Computed values

compound & symmetry & method & result & measured \\
\hline
orthorhombic As$_2$O$_9$Pu$_2$ & C222$_1$, orthorhombic & r2SCAN+U & nearest neighbours (As–O) 1.66 Å; nearest neighbours (Pu–O) 2.07 Å & - \\
La5Ni2Zn & I4/mcm & r2SCAN meta-GGA & nearest neighbours (Ni–Ni) 2.68 Å; nearest neighbours (La–Ni) 2.92 Å; nearest neighbours (La–Zn) 3.31 Å & - \\
monoclinic As$_2$P$_3$STh$_6$ & C2/m, monoclinic & r2SCAN+rVV10 & electrons per atom (filled shells, Th 6d) 2.7; electrons per atom (filled shells, Th 5f) 0.6; band centre from the Fermi level (filled shells, Th 5f) -1.98 eV; electrons per atom (filled shells, As 4s) 1.4; band centre from the Fermi level (filled shells, As 4s) -10.99 eV; electrons per atom (filled shells, As 4p) 3.6 & - \\
monoclinic Cl$_5$NaRu & C2/c, monoclinic & r2SCAN+rVV10 & distance to the next valence band of its spin 0.00 eV & - \\
orthorhombic AgCsHgS$_2$ & Cmme, orthorhombic & r2SCAN+rVV10 & electron mass (along b) 0.26 m_e; electron mass (along a) 0.44 m_e; electron mass (along c) 0.54 m_e & - \\
hexagonal CdO & P6$_3$/m, hexagonal & r2SCAN meta-GGA & electron density of states mass 0.16 m_e; effective density of conduction states at 300 K 1.6e+18 per cm³; distance to the next conduction band 3.43 eV; hole mass 0.93 m_e; hole density of states mass 1.6 m_e; effective density of valence states at 300 K 5.1e+19 per cm³ & - \\
BaHf4Se8 & R-3m & r2SCAN+rVV10 & volume 29.1 Å³/atom & - \\
Zr2Al & I4/mcm & r2SCAN meta-GGA & shear modulus 47.5 GPa; Young's modulus 124 GPa; Poisson ratio 0.30; density 5.51 g/cm³; hydrostatic bulk modulus 104 GPa; universal anisotropy index 1.1 & Zr2Al (phase not stated): density 5.654 g/cm³ (X-ray density) \\